DFT results

SOGGA gives Cd on the vanadium site (12-fold site) in V3B2 in P4/mbm (substituted fraction x = 1/18) (remark: doubtful: it includes the strain energy of another functional's geometry) a substitution energy of 3.06 eV. r²SCAN+SOC predicts that Cd substituting for Ta in AlB2-type TaB2 in P6/mmm (1 in 24) has a substitution energy of 4.54 eV. GGA-PBEsol predicts that Cd on the Al site in YPd2Al3 in P6/mmm (substituted fraction x = 1/18) has a substitution energy of 0.95 eV. r²SCAN+rVV10 gives Hf on the La site in LiLa2FeO6 in R-3 (substituted fraction x = 1/8) (remark: not the ground state) a substitution energy of 0.77 eV.